{"compound": "BaTc2B2 (barium technetium boride)", "space_group": "I4/mmm", "method": "DFT-PBEsol", "bulk modulus B0 [GPa]": 89}